Calculated properties

Na2SiTeO6 (R3, no. 146), substitutional tantalum on the tellurium site (Ta_Te), 1 in 4 by r²SCAN+D3(BJ) → net spin moment of the cell 1 μB, largest spin moment on one atom 0.130 μB
Ir7Co intermetallic (Fm-3m, no. 225), substitutional rhodium on the cobalt site (Rh_Co), 1 in 4 by DFT-LDA (remark: doubtful) → net spin moment of the cell 2.347 μB
pyrite-type PbO2 (Pa-3), Co substituting for Pb, 1 in 8 by HSE06 hybrid DFT (remark: doubtful) → net spin moment of the cell 1 μB, largest spin moment on one atom 1.176 μB
magnesium molybdenum nitride MgMoN2 (P6_3/mmc, no. 194), substitutional silver on the molybdenum site (Ag_Mo), 1 in 8 by r2SCAN meta-GGA → net spin moment of the cell 2.943 μB, largest spin moment on one atom 0.384 μB
L12 Fe3Ge, substitutional copper on the germanium site (Cu_Ge), 1 in 8 by DFT (PBEsol) (remark: doubtful) → net spin moment of the cell 52.32 μB
LiBaInCl6 (P312), Se substituting for Cl, 16.7% Se by r²SCAN+rVV10 → net spin moment of the cell 1 μB, largest spin moment on one atom 0.587 μB
thallium manganese tin chloride Tl2MnSnCl6 (R-3, no. 148), substitutional indium on the manganese site (In_Mn), 1 in 4 by DFT (PBEsol) (remark: not the ground state; doubtful: the moment doesn't fit the electron count, so bands are partly filled on this k-mesh) → net spin moment of the cell 15 μB, largest spin moment on one atom 4.382 μB
2H-WSe2 (P63/mmc), Lu substituting for W, 1 in 8 by PBEsol+SOC (remark: doubtful) → net spin moment of the cell 0.011 μB, largest spin moment on one atom 0.001 μB
barium nickel oxide Ba3NiO4 (R-3c, no. 167), substitutional silicon on the oxygen site (Si_O) (next to 1 Ni), 12.5% Si by BLYP (remark: doubtful: the moment doesn't fit the electron count, so bands are partly filled on this k-mesh) → net spin moment of the cell 3.689 μB, largest spin moment on one atom 1.262 μB
Ba2P7Br (P2_1/m, no. 11), neutral phosphorus vacancy defect (Vac_P) (site 5 of 5), 40-atom cell by v2-sregTM → net spin moment of the cell 1.04 μB, largest spin moment on one atom 0.152 μB
chromium aluminum fluoride CrAlF6 (R-3, no. 148), substitutional lead on the aluminum site (Pb_Al), 1 in 4 by DFT-LDA → net spin moment of the cell 11 μB, largest spin moment on one atom 2.927 μB
TiMnIrSn intermetallic (F-43m, no. 216), neutral iridium-on-manganese antisite (Ir_Mn), 32-atom cell by LAK (remark: doubtful) → net spin moment of the cell 21.91 μB
AgNCO (Cmcm), Fe substituting for Ag, 1 in 8 by vdW-DF2 (remark: doubtful: the cell isn't fully relaxed) → net spin moment of the cell 3 μB, largest spin moment on one atom 2.845 μB
W3MoS6Te2 (P3m1, no. 156), neutral sulfur vacancy defect (Vac_S) (site 4 of 6), 36-atom cell by rVV10 (remark: doubtful) → net spin moment of the cell 0.188 μB, largest spin moment on one atom 0.040 μB
Cs2GeCl5Br (I4mm, no. 107), substitutional tellurium on the bromine site (Te_Br), 1 in 4 by r2SCAN meta-GGA → net spin moment of the cell 1 μB, largest spin moment on one atom 0.491 μB
CdInGaO4 (Cm), N substituting for O (next to 2 Cd, 1 Ga and 1 In), 1 in 16 by MS-PBEl → net spin moment of the cell 1 μB, largest spin moment on one atom 0.514 μB
D022 VPd3 (I4/mmm), Nb substituting for V, 1 in 8 by r²SCAN+D3(BJ)-ATM (remark: doubtful) → net spin moment of the cell 9.367 μB
Bi2S3O12 (C2/c, no. 15), substitutional zinc on the bismuth site (Zn_Bi), 1 in 4 by rVV10+U → net spin moment of the cell 0.991 μB, largest spin moment on one atom 0.418 μB
TiGeO4 (Pmmm, no. 47), substitutional nitrogen on the oxygen site (N_O) (next to 3 Ge), 12.5% N by vdW-DF-C09 → net spin moment of the cell 1 μB, largest spin moment on one atom 0.829 μB
CaGe2O5 (P-1), Mn substituting for Ge (site 3 of 3), 1 in 8 by DFT (PBEsol) → net spin moment of the cell 3 μB, largest spin moment on one atom 2.274 μB
MgZn2O3 (Pmn21), neutral Mg vacancy, 48-atom cell by r2SCAN meta-GGA → net spin moment of the cell 2 μB, largest spin moment on one atom 0.285 μB
yttrium ruthenium oxide Y3RuO7 (C222_1, no. 20), substitutional rhodium on the ruthenium site (Rh_Ru), 1 in 4 by r2SCAN meta-GGA (remark: not the ground state; doubtful) → net spin moment of the cell 9 μB
Mg2Zn3Se3Te2 (Cm, no. 8), neutral zinc vacancy defect (Vac_Zn) (site 3 of 3), 30-atom cell by DD-RSH-CAM (remark: doubtful) → net spin moment of the cell 0.000 μB
Mg2Ni3O8 (C2/m), Co substituting for Ni (site 1 of 2), 1 in 6 by r2SCAN meta-GGA → net spin moment of the cell 1 μB, largest spin moment on one atom 0.853 μB
bismuth tin oxide Bi12SnO20 (I23, no. 197), substitutional phosphorus on the oxygen site (P_O) (3-fold site), 1 in 20 by DFT (PBEsol) → net spin moment of the cell 1 μB, largest spin moment on one atom 0.502 μB
rubidium cobalt sulfide Rb2CoS2 (Ibam, no. 72), substitutional phosphorus on the sulfur site (P_S), 5% P by HSE06 hybrid DFT (remark: not the ground state) → net spin moment of the cell 29 μB, largest spin moment on one atom 2.496 μB
FeNiAu2 intermetallic (P4mm, no. 99), neutral gold vacancy defect (Vac_Au) (next to 8 Au, 1 Fe and 4 Ni), 32-atom cell by r2SCAN meta-GGA (remark: doubtful) → net spin moment of the cell 30.73 μB
In4NP3 (Amm2), neutral In vacancy (next to 4 P), 32-atom cell by HSE06 hybrid DFT (remark: doubtful) → net spin moment of the cell 0.250 μB, largest spin moment on one atom 0.057 μB
barium zinc chloride BaZnCl4 (Pbcn, no. 60), neutral chlorine interstitial (Cl_i), 24-atom cell by r²SCAN+D4 → net spin moment of the cell 1 μB, largest spin moment on one atom 0.559 μB
beta-hafnium molybdate (C2/c, no. 15), substitutional phosphorus on the oxygen site (P_O) (3-fold site), 1 in 32 by DFT (PBEsol) → net spin moment of the cell 1 μB, largest spin moment on one atom 0.371 μB
ilmenite CdSnO3 (R-3), Rh substituting for Sn, 1 in 8 by RS-DDH → net spin moment of the cell 1 μB
tetragonal rutile tin dioxide, substitutional cadmium on the tin site (Cd_Sn), 1 in 8 by AK13 (remark: doubtful: the moment doesn't fit the electron count, so bands are partly filled on this k-mesh) → net spin moment of the cell 1.856 μB, largest spin moment on one atom 0.224 μB